compound & system & functional & remark & result \\
\hline
polar o-ZrO$_2$ with 3.12% of the cations replaced by Be and 1.56% of the O sites left vacant as compensation & (111)-oriented film at +2% epitaxial strain, biaxial, one Zr$_{31}$BeO$_{63}$ special quasirandom structure, uniform switching through the t-phase & DFT (LDA) & not checked against measurements & polarisation switching barrier 27.4 meV per formula unit; E$_{reversed}$ − E$_{initial}$ (dopants fixed in place) 13.2 meV per formula unit; spontaneous polarization P$_s$ (half the switched charge along c) 45.2 μC/cm2 \\
polar orthorhombic (Pca21) ZrO2 with La on 6.25% of the cation sites and compensating vacancies on 1.56% of the O sites & (001) film at -1% biaxial strain, one quasi-random Zr30La2O63 cell, lowest unconstrained path found for polarization reversal in 32 formula units & DFT-PBEsol & not checked against measurements & polarisation switching barrier 28.8 meV per formula unit \\
polar o-HfO$_2$ with 6.25% of the cations replaced by Tm and 1.56% of the O sites left vacant as compensation & no applied stress, one quasirandom Hf$_{30}$Tm$_2$O$_{63}$ supercell, single-domain homogeneous reversal, Pbcm-mediated, O crossing from one side of the cation planes to the other & DFT-PBEsol & not checked against measurements & polarisation switching barrier 166.6 meV per formula unit; E$_{reversed}$ − E$_{initial}$ (dopants fixed in place) 2.6 meV per formula unit; spontaneous polarization P$_s$ (half the switched charge along c) 67.0 μC/cm2 \\
wurtzite AlN with Ca on 16.7% of the cation sites and Zr on 16.7% of the cation sites & (0001) film at -3% biaxial strain, one quasi-random Al32Ca8Zr8N48 cell, uniform polarization reversal through the layered hexagonal structure & DFT (r2SCAN) & not checked against measurements; the saddle didn't fully converge & polarisation switching barrier 440.6 meV per formula unit \\
Hf$_{0.5}$Zr$_{0.5}$O$_2$ (polar orthorhombic, No. 29) doped with Al on 6.25% of cation sites and F on 3.12% of anion sites & zero stress, single Hf$_{15}$Zr$_{15}$Al$_2$O$_{62}$F$_2$ SQS, lowest-energy unconstrained switching path found, 32 f.u. reversed & r2SCAN+rVV10 & not checked against measurements & polarisation switching barrier 45.9 meV per formula unit \\
polar o-HfO$_2$ with 6.25% of the cations replaced by Sc and 1.56% of the O sites left vacant as compensation & (001)-oriented film at 0% epitaxial strain, biaxial, one Hf$_{30}$Sc$_2$O$_{63}$ special quasirandom structure, uniform switching through the t-phase & r2SCAN+rVV10 & not checked against measurements & polarisation switching barrier 70.4 meV per formula unit; E$_{reversed}$ − E$_{initial}$ (dopants fixed in place) 5.8 meV per formula unit; spontaneous polarization P$_s$ (half the switched charge along c) 50.3 μC/cm2 \\
HfO$_2$:(Sr,Ta) in the polar Pca2₁ phase, on 3.12% and 6.25% of cation sites respectively & stress-free, single Hf$_{29}$Ta$_2$SrO$_{64}$ special quasirandom structure, collective polarization reversal through the nonpolar tetragonal intermediate & DFT (LDA) & not checked against measurements & polarisation switching barrier 66.0 meV per formula unit; E$_{reversed}$ − E$_{initial}$ (dopants fixed in place) -5.5 meV per formula unit; spontaneous polarization P$_s$ (half the switched charge along c) 56.7 μC/cm2 \\
HfO$_2$:(Mg,Mo) in the polar Pca2₁ phase, on 6.25% and 6.25% of cation sites respectively & stress-free, single Hf$_{28}$Mg$_2$Mo$_2$O$_{64}$ special quasirandom structure, collective polarization reversal through the nonpolar tetragonal intermediate & DFT-PBEsol & not checked against measurements; the tetragonal structure is distorted & polarisation switching barrier 50.6 meV per formula unit; E$_{reversed}$ − E$_{initial}$ (dopants fixed in place) -2.0 meV per formula unit; spontaneous polarization P$_s$ (half the switched charge along c) 54.1 μC/cm2 \\
polar o-Hf$_{0.25}$Zr$_{0.75}$O$_2$ with 6.25% of the cations replaced by Ga and 1.56% of the O sites left vacant as compensation & zero stress, single Zr$_{23}$Hf$_7$Ga$_2$O$_{63}$ SQS, lowest-energy unconstrained switching path found, 32 f.u. reversed & r2SCAN+rVV10 & not checked against measurements & polarisation switching barrier 27.3 meV per formula unit \\
Zn-doped wurtzite BeO with Zn on 25% of cation sites & zero stress, single Be$_{36}$Zn$_{12}$O$_{48}$ SQS, lowest-energy unconstrained switching path found, 48 f.u. reversed & HSE06 on r2SCAN+rVV10 geometries & not checked against measurements & polarisation switching barrier 46.8 meV per formula unit \\
ZrO$_2$:(La,Nb) in the polar Pca2₁ phase, on 6.25% and 6.25% of cation sites respectively & (001) film, 0% biaxial strain, one Zr$_{28}$La$_2$Nb$_2$O$_{64}$ SQS, lowest-barrier unconstrained switching path found, 32 f.u. & r2SCAN+rVV10 & not checked against measurements & polarisation switching barrier 18.1 meV per formula unit \\
ZrO$_2$ (polar orthorhombic, No. 29) doped with Sc on 3.12% of cation sites and Cl on 1.56% of anion sites & all stresses relaxed to zero, one SQS model Zr$_{31}$ScO$_{63}$Cl, homogeneous (not domain-wall) switching with polar and spacer layers swapped & DFT-PBEsol & not checked against measurements; another path to the same state is lower & polarisation switching barrier 94.2 meV per formula unit \\
polar o-Hf$_{0.75}$Zr$_{0.25}$O$_2$ with 6.25% of the cations replaced by La and 1.56% of the O sites left vacant as compensation & no applied stress, one quasirandom Hf$_{23}$Zr$_7$La$_2$O$_{63}$ supercell, single-domain homogeneous reversal, Pbcm-mediated, O crossing from one side of the cation planes to the other & r2SCAN+rVV10 & not checked against measurements & polarisation switching barrier 144.7 meV per formula unit; E$_{reversed}$ − E$_{initial}$ (dopants fixed in place) 4.8 meV per formula unit; spontaneous polarization P$_s$ (half the switched charge along c) 65.9 μC/cm2 \\
polar o-Hf$_{0.5}$Zr$_{0.5}$O$_2$ with 12.5% of the cations replaced by Sc and 3.12% of the O sites left vacant as compensation & biaxially strained (+2%) (001) film, single Hf$_{14}$Zr$_{14}$Sc$_4$O$_{62}$ SQS, coherent polarization reversal by exchange of the polar and nonpolar spacer layers & DFT (r2SCAN) & not checked against measurements & polarisation switching barrier 21.7 meV per formula unit; E$_{reversed}$ − E$_{initial}$ (dopants fixed in place) 16.7 meV per formula unit; spontaneous polarization P$_s$ (half the switched charge along c) 33.9 μC/cm2 \\
wurtzite GaN co-doped with Sr (25% of cation sites) and Hf (25% of cation sites) & zero stress, single Ga$_{24}$Sr$_{12}$Hf$_{12}$N$_{48}$ SQS, lowest-energy unconstrained switching path found, 48 f.u. reversed & HSE06 on r2SCAN+rVV10 geometries & not checked against measurements; the saddle is unconfirmed & polarisation switching barrier 36.9 meV per formula unit \\
polar orthorhombic (Pca21) ZrO$_2$ & (101) thin film, -3% biaxial misfit strain, collective polarization reversal passing through the tetragonal structure & DFT (LDA) & not checked against measurements & polarisation switching barrier 34.3 meV per formula unit; spontaneous polarization P$_s$ (half the switched charge along c) 63.3 μC/cm2 \\
Cd-doped wurtzite ZnO with Cd on 25% of cation sites & (0001) film, +1% biaxial strain, one Zn$_{36}$Cd$_{12}$O$_{48}$ SQS, lowest-barrier unconstrained switching path found, 48 f.u. & DFT (LDA) & not checked against measurements & polarisation switching barrier 54.4 meV per formula unit \\
polar orthorhombic (Pca21) Hf0.25Zr0.75O2 with Sr on 6.25% of the cation sites and compensating vacancies on 3.12% of the O sites & stress-free, one quasi-random Zr23Hf7Sr2O62 cell, uniform polarization reversal with oxygen crossing the cation planes, through Pbcm & DFT-PBEsol & not checked against measurements & polarisation switching barrier 124.8 meV per formula unit; E$_{reversed}$ − E$_{initial}$ (dopants fixed in place) 0.3 meV per formula unit; spontaneous polarization P$_s$ (half the switched charge along c) 62.3 μC/cm2 \\
HfO$_2$:(Sc,Mo) in the polar Pca2₁ phase, on 12.5% and 6.25% of cation sites respectively & zero stress, single Hf$_{26}$Sc$_4$Mo$_2$O$_{64}$ SQS, lowest-energy unconstrained switching path found, 32 f.u. reversed & DFT (LDA) & not checked against measurements; the saddle is unconfirmed & polarisation switching barrier 41.1 meV per formula unit \\
wurtzite GaN co-doped with Ca (8.33% of cation sites) and Si (8.33% of cation sites) & 0% biaxially strained (0001) film, disorder represented by a single Ga$_{40}$Ca$_4$Si$_4$N$_{48}$ SQS, concerted polarization flip through the flat-layered hexagonal structure & DFT-PBEsol & not checked against measurements & polarisation switching barrier 515.6 meV per formula unit; E$_{reversed}$ − E$_{initial}$ (dopants fixed in place) 0.7 meV per formula unit; spontaneous polarization P$_s$ (half the switched charge along c) 132.1 μC/cm2 \\
polar orthorhombic (Pca21) ZrO2 with Ba on 6.25% of the cation sites and compensating vacancies on 3.12% of the O sites & (111) film at +2% biaxial strain, one quasi-random Zr30Ba2O62 cell, uniform polarization reversal with oxygen crossing the cation planes, through Pbcm & r2SCAN+rVV10 & not checked against measurements; the polar phase is strongly distorted & polarisation switching barrier 129.4 meV per formula unit; E$_{reversed}$ − E$_{initial}$ (dopants fixed in place) 7.5 meV per formula unit; spontaneous polarization P$_s$ (half the switched charge along c) 72.2 μC/cm2; spontaneous polarization in the film thickness direction 40.5 μC/cm2 \\
polar orthorhombic (Pca21) Hf$_{0.5}$Zr$_{0.5}$O$_2$ & ε = 0% (biaxial), (101) film, Hf$_{16}$Zr$_{16}$O$_{64}$ SQS supercell, uniform P reversal, oxygen moving across the cation planes via a Pbcm structure & HSE06 on r2SCAN+rVV10 geometries & not checked against measurements & polarisation switching barrier 185.2 meV per formula unit \\
polar o-HfO$_2$ with 6.25% of the cations replaced by Ca and 3.12% of the O sites left vacant as compensation & biaxially strained (+2%) (001) film, single Hf$_{30}$Ca$_2$O$_{62}$ SQS, coherent polarization reversal by exchange of the polar and nonpolar spacer layers & r2SCAN+rVV10 & not checked against measurements & polarisation switching barrier 33.2 meV per formula unit; E$_{reversed}$ − E$_{initial}$ (dopants fixed in place) 30.8 meV per formula unit; spontaneous polarization P$_s$ (half the switched charge along c) 39.0 μC/cm2 \\
wurtzite AlN co-doped with Ca (16.7% of cation sites) and Si (16.7% of cation sites) & (0001) film, -3% biaxial strain, one Al$_{32}$Ca$_8$Si$_8$N$_{48}$ SQS, lowest-barrier unconstrained switching path found, 48 f.u. & HSE06 on r2SCAN+rVV10 geometries & not checked against measurements & polarisation switching barrier 67.8 meV per formula unit \\
wurtzite AlN co-doped with Ga (12.5% of cation sites) and Gd (12.5% of cation sites) & fully relaxed, one Al$_{36}$Ga$_6$Gd$_6$N$_{48}$ SQS, uniform switching through the layered hexagonal (P6_3/mmc) structure & r2SCAN+rVV10 & not checked against measurements & polarisation switching barrier 266.3 meV per formula unit; E$_{reversed}$ − E$_{initial}$ (dopants fixed in place) -1.1 meV per formula unit \\
polar o-Hf$_{0.5}$Zr$_{0.5}$O$_2$ with 12.5% of the cations replaced by Gd and 3.12% of the O sites left vacant as compensation & (111) film, 0% biaxial strain, one Hf$_{14}$Zr$_{14}$Gd$_4$O$_{62}$ SQS, lowest-barrier unconstrained switching path found, 32 f.u. & DFT (LDA) & not checked against measurements & polarisation switching barrier 56.5 meV per formula unit \\
polar o-ZrO$_2$ with 6.25% of the cations replaced by Lu and 1.56% of the O sites left vacant as compensation & biaxially strained (-2%) (001) film, single Zr$_{30}$Lu$_2$O$_{63}$ SQS, coherent polarization reversal by exchange of the polar and nonpolar spacer layers & DFT (LDA) & not checked against measurements & polarisation switching barrier 31.2 meV per formula unit; E$_{reversed}$ − E$_{initial}$ (dopants fixed in place) 19.7 meV per formula unit; spontaneous polarization P$_s$ (half the switched charge along c) 54.9 μC/cm2 \\
polar Pca2₁ phase of HfO$_2$ doped with N on 3.12% of anion sites and compensated by vacancies on 1.56% of O sites & (001) film at -2% biaxial strain, Hf32O61N2 cell, lowest unconstrained path found for polarization reversal in 32 formula units & r2SCAN+rVV10 & not checked against measurements; the path passes a structure below both polar states & polarisation switching barrier 42.6 meV per formula unit \\
Hf-substituted wurtzite Zn$_{0.67}$Mg$_{0.33}$O (cation-site fraction 4.17%) with compensating cation vacancies (cation-site fraction 4.17%) & fully relaxed, one Zn$_{28}$Mg$_{16}$Hf$_2$O$_{48}$ SQS, uniform switching through the layered hexagonal (P6_3/mmc) structure & r2SCAN+rVV10 & not checked against measurements & polarisation switching barrier 16.7 meV per formula unit; E$_{reversed}$ − E$_{initial}$ (dopants fixed in place) -0.6 meV per formula unit; spontaneous polarization P$_s$ (half the switched charge along c) 65.1 μC/cm2 \\
Ti-substituted wurtzite ZnO (cation-site fraction 4.17%) with compensating cation vacancies (cation-site fraction 4.17%) & fully relaxed, one Zn$_{44}$Ti$_2$O$_{48}$ SQS, uniform switching through the layered hexagonal (P6_3/mmc) structure & DFT (r2SCAN) & not checked against measurements & polarisation switching barrier 79.4 meV per formula unit; E$_{reversed}$ − E$_{initial}$ (dopants fixed in place) 0.0 meV per formula unit; spontaneous polarization P$_s$ (half the switched charge along c) 83.5 μC/cm2 \\
HfO$_2$:(Al,Ta) in the polar Pca2₁ phase, on 6.25% and 6.25% of cation sites respectively & (001) film, 0% biaxial strain, one Hf$_{28}$Al$_2$Ta$_2$O$_{64}$ SQS, lowest-barrier unconstrained switching path found, 32 f.u. & DFT-PBEsol & not checked against measurements & polarisation switching barrier 43.9 meV per formula unit \\
wurtzite AlN co-doped with In (8.33% of cation sites) and Lu (8.33% of cation sites) & zero stress, single Al$_{40}$In$_4$Lu$_4$N$_{48}$ SQS, lowest-energy unconstrained switching path found, 48 f.u. reversed & DFT (LDA) & not checked against measurements & polarisation switching barrier 87.2 meV per formula unit \\